Calculated properties

According to PBEsol, Pb<sub>2</sub>HfOS<sub>3</sub> [Immm, #71] has an electron band mass of 0.21 m_0.
According to PBEsol, SbTlF6 [R-3] (remark: doubtful) has an electron band mass of 0.90 m_0.
At the r²SCAN level, PbMg<sub>2</sub>ZnSeTe<sub>3</sub> [Amm2, #38] shows an electron band mass of 0.25 m_0.
According to r²SCAN, KNa<sub>3</sub>C<sub>4</sub>N<sub>4</sub> [Fmm2, #42] (remark: doubtful) has an electron band mass of 2.17 m_0.
At the v2-sregTM level, BeHgGeS<sub>4</sub> [I-4, #82] shows an electron band mass of 0.22 m_0.
At the TM level, Sc<sub>4</sub>InAlN<sub>6</sub> [Amm2, #38] shows an electron band mass of 0.33 m_0.
At the LMBJ level, Mg<sub>3</sub>BiClI<sub>2</sub> [Pm, #6] shows an electron band mass of 0.30 m_0.
At the PBEsol level, BeCd<sub>2</sub>ZnTe<sub>4</sub> [I-4, #82] shows an electron band mass of 0.10 m_0.
According to PBEsol, Li<sub>3</sub>WO<sub>3</sub>F<sub>3</sub> [R3, #146] (remark: doubtful) has an electron band mass of 5.12 m_0.
According to TASK, Cd<sub>3</sub>SbBr<sub>3</sub> [Pm, #6] has an electron band mass of 0.25 m_0.
According to r²SCAN, Y<sub>2</sub>ZnTiO<sub>6</sub> [R-3, #148] (remark: doubtful) has an electron band mass of 2.71 m_0.
According to N12, ordered LiBa0.5Sr0.5P [No. 164] has an electron band mass of 0.45 m_0.
At the LDA level, SrIn<sub>2</sub>SnO<sub>6</sub> [R3, #146] shows an electron band mass of 0.22 m_0.
At the r²SCAN level, SnGe4S2Se3 [R3m] (remark: doubtful: it relaxed to a cell whose proportions differ from the given one's by over 8%) shows an electron band mass of 0.24 m_0.
According to TASK, ordered Ga<sub>0.5</sub>In<sub>0.5</sub>S [R3m, #160] has an electron band mass of 0.33 m_0.
At the r²SCAN level, SrSe<sub>4</sub> [C2/c, #15] shows an electron band mass of 0.40 m_0.
According to SOGGA, LiSrBi [P4/nmm] (remark: doubtful) has an electron band mass of 0.13 m_0.
At the r²SCAN level, Sr<sub>3</sub>Ca<sub>5</sub>N<sub>4</sub>F<sub>4</sub> [Cm, #8] shows an electron band mass of 0.41 m_0.
According to r²SCAN, SrInSnH [P3m1] has an electron band mass of 0.20 m_0.
According to PBEsol+U, Mg<sub>2</sub>CdZnSe<sub>4</sub> [Pmm2, #25] has an electron band mass of 0.14 m_0.
According to MVS, Sc2STeSe [P2/m] has an electron band mass of 0.44 m_0.
According to HSE06, CsYRuH6 [F-43m] (remark: doubtful) has an electron band mass of 1.82 m_0.
At the optPBE-vdW level, MgCdZnSe3 [Imm2] shows an electron band mass of 0.11 m_0.
At the TPSS level, MgAg<sub>2</sub>SnSe<sub>4</sub> [I-42m, #121] (remark: doubtful: the gap is so narrow that the bands may be inverted) shows an electron band mass of 0.06 m_0.